Calculated properties

DFT-r2SCAN run on Mn5FeIr4 (space group I41md) finished: formation energy = -0.4 eV/atom
DFT-HSE06 run on Ag2 Bi1 Sb1 Se4 (space group Imma, no. 74) finished: calculated least direct gap = 1.47 eV
DFT-r2SCAN run on Mg1 Os1 Si1 (space group Pnma, no. 62) finished: bulk modulus = 164 GPa
r²SCAN+rVV10 run on Al1 Cu2 Ga1 Se4 (space group P2221, no. 17) finished: volume = 21 Å³/atom
DFT-r2SCAN run on Ba5 Bi2 Cl2 O9 (space group R32, no. 155) finished: share of O p in the valence edge = 95 %
DFT-r2SCAN run on As1 Cs2 Li1 O4 (space group I-4, no. 82) finished: density = 4.77 g/cm³, energy above competing phases = 34 meV/atom, cohesive energy = 4.03 eV/atom
DFT-r2SCAN run on As5 Ru7 Sc4 Si1 (space group I4mm, no. 107) finished: shear modulus = 108 GPa, Young's modulus = 271 GPa
DFT-r2SCAN run on Ti3SnC2 MAX phase (space group P63/mmc, no. 194) finished: formation energy = -0.9 eV/atom
DFT-r2SCAN run on FeSi (space group Pm-3m) finished: density = 6.88 g/cm³, energy above competing phases = 7 meV/atom; vs experiment: FeSi (P213): density = 6.1 g/cm³ (300 K)
DFT-r2SCAN run on Ba3SrAl8O16 (space group P312) finished: volume = 15 Å³/atom
r²SCAN+U+rVV10 run on FrCrF4 (space group P-62m) finished: formation energy = -3.1 eV/atom
DFT-HSE06 run on Ca6 Mo1 O12 W1 (space group R-3, no. 148) finished: calculated least direct gap = 4.19 eV
DFT-r2SCAN run on Ga2 Ni2 Ti1 V1 (space group P63/mmc, no. 194) finished: formation energy = -0.4 eV/atom
PBEsol+DMFT at 600 K, paramagnetic run on wurtzite cobalt(II) oxide (space group P63mc, no. 186) finished: largest instantaneous local moment along one axis by DMFT = 2.88 μB, paramagnet's largest lasting local moment along one axis by DMFT = 2.9 μB, gap of the paramagnet by DMFT = 2.5 eV
a learned potential, harmonic, on a structure that the potential relaxed and DFT didn't run on CrFe2SnGe2 (space group Cmmm) finished: lowest optical phonon at Γ (negative if imaginary) by a learned potential = 89 cm⁻¹, highest phonon at Γ without the LO shift by a learned potential = 329 cm⁻¹, lowest phonon among the waves that double the cell (negative if imaginary) by a learned potential = 51 cm⁻¹, most imaginary phonon (negative, or 0 if there is none) by a learned potential = 0 cm⁻¹, top of the phonon spectrum by a learned potential = 329 cm⁻¹, mean phonon frequency by a learned potential = 190 cm⁻¹
DFT-PBE run on Al2 Au3 Cu1 Mn2 (space group Pn-3m, no. 224) finished: formation energy = -0.2 eV/atom
PBEsol+DMFT at 600 K with a fixed double counting, paramagnetic run on As2 Fe1 Ni1 (space group P21/m, no. 11), double counting: fixed, kelvin: 600 finished: paramagnet's gap by DMFT = 0.0 eV, mass enhancement by DMFT = 2.0, electronic heat capacity coefficient γ by DMFT, per formula unit = 16.8 mJ/(mol K²), paramagnet's largest lasting local moment along one axis by DMFT = 0.9 μB, largest instantaneous local moment along one axis by DMFT = 1.95 μB
r²SCAN+U run on LiAlV4O6 (space group C2) finished: calculated band gap = 2.0 eV
DFT-r2SCAN run on Fe3Pd (space group P4/mmm) finished: net magnetic moment = 2.3 μB/atom
DFT-r2SCAN run on Ca1 Mg5 N4 (space group P-3m1, no. 164) finished: density = 2.95 g/cm³, energy above competing phases = 72 meV/atom, cohesive energy = 3.86 eV/atom
DFT-r2SCAN run on Mg2Ni5CuB (space group I4/mmm) finished: density = 6.76 g/cm³, energy above competing phases = 30 meV/atom, cohesive energy = 4.28 eV/atom, states at Fermi level = 0.17 per eV per atom
r²SCAN+U run on Li3 Mn3 O8 Rb2 (space group P222, no. 16) finished: volume = 17 Å³/atom
r²SCAN+U run on Cl7 Co2 W1 (space group Pmc21, no. 26) finished: calculated band gap = 2.9 eV
r²SCAN+U run on Zr2TiO3 (space group P-62m) finished: volume = 12 Å³/atom